Q: What does LAK give for CaPtGe2 in Immm (r2SCAN structure, axes a < b < c)?
A: The specific Sharvin conductance, (111) plane is 0.392 ×10¹⁵ S/m².